First-principles data

* gas-phase reaction IrCl → Ir + Cl: ωB97M-V//PBE0-D3(BJ) (remark: not checked against measurements; spin-orbit coupling is treated only roughly) enthalpy of bond dissociation at 298 K 339.4 kJ/mol, reaction Gibbs free energy at 298 K and 1 bar 309 kJ/mol, reaction Gibbs free energy at 500 K and 1 bar 288 kJ/mol, reaction Gibbs free energy at 700 K and 1 bar 266 kJ/mol
* aluminum phosphide [F-43m, #216], sulfur replacing phosphorus at the intrinsic stacking fault on the (111) plane, charge +1, relative to its site in the bulk on the polar fault's lower-energy side: PBEsol on rescaled r²SCAN geometries (VASP) (remark: not checked against measurements; uncertain by about 0.005 eV from the potential step across the fault) site energy at 0.4 Å from the fault center toward the anion face (hexagonal stacking) 0.046 eV, site energy at 2.8 Å from the fault center toward the cation face (hexagonal stacking) 0.010 eV, site energy at 5.9 Å from the fault center toward the cation face (cubic stacking) 0.001 eV
* interstitial H near the interface of Hf0.5Zr0.5O2/SiO2 on Si(001), 1.0 Å into the Si from interface 1, the upper (001) face of Si against SiO2, bonded to 2 Si at charge +1, bonded to 1 Si at charge -1: DFT-HSE06 (remark: one site in one model; not converged with the cell's size; its depth differs with its charge; this method missed its lab check) Et − Ev (+1/-1), Si 0.74 eV, EC − Et (+1/-1, Si) 0.39 eV, thermodynamic charge-state transition energy (+1/-1) measured from the valence band top of amorphous SiO2 4.71 eV, (+1/-1) charge transition level below the CBM of amorphous SiO2 2.76 eV, thermodynamic charge-state transition energy (+1/-1) measured from the valence band top of amorphous Hf0.5Zr0.5O2 3.85 eV, (+1/-1) charge transition level below the CBM of amorphous Hf0.5Zr0.5O2 1.46 eV
* a-HfO2 (6.7 OH/nm²), reaction O-H* + MoO2Cl2 → O-MoO2Cl* + HCl at a full inhibitor layer of (dimethylamino)trimethylsilane (bound by SiMe3(NMe2) + H* → SiC3H9* + C2H7N; 2.5 per nm²), 1.19 nm² cell: r²SCAN+rVV10 (remark: not checked against measurements; one patch of a glass that a learned potential made) ΔE_rxn (separated reactants → separated products) -0.33 eV